{"formula": "β-Ga₂O₃ film (C2/m phase, (001) orientation, free-standing, 5 cation layers)", "case": "indexed with a = 12.2 Å, b = 3.0 Å, c = 5.8 Å, no adsorbates", "xc": "r2SCAN+rVV10", "remark": "this method missed its lab check", "relaxation of the metal-layer spacing d_1,2 compared with the bulk crystal (first layer on the side with the higher vacuum energy level) [%]": 1.4, "relaxation of the metal-layer spacing d_2,3 compared with the bulk crystal (first layer on the side with the higher vacuum energy level) [%]": 1.7, "relaxation of the metal-layer spacing d_4,5 compared with the bulk crystal (first layer on the side with the higher vacuum energy level) [%]": 0.4}
{"formula": "polar o-phase (Pca21) HfO₂ (001) film with 6 layers of metal ions and vacuum on both sides", "case": "c as polar axis, both surfaces F-substituted, each with 1 × (2 F for one O) per 26 Å², P+ and P− faces as cut", "xc": "r2SCAN+rVV10", "remark": "not checked against measurements; the film left that phase as it relaxed, and what it became depends on the search", "deviation of the cation interplanar spacing d_1,2 from its bulk value (planes indexed from the surface with positive polarization charge) [%]": 4.2, "deviation of the cation interplanar spacing d_2,3 from its bulk value (planes indexed from the surface with positive polarization charge) [%]": 3.4}
{"formula": "freestanding TiO₂ thin film with (001) surfaces and 2 cation layers derived from the orthorhombic α-PbO₂-type structure (Pbcn)", "case": "indexed with a = 4.5 Å, b = 5.5 Å, c = 4.9 Å, no adsorbates", "xc": "r2SCAN+rVV10", "remark": "this method missed its lab check; the film left that phase as it relaxed, and what it became depends on the search", "Δd_1,2/d_bulk (cation layers counted from the surface, average of both surfaces) [%]": -16.5}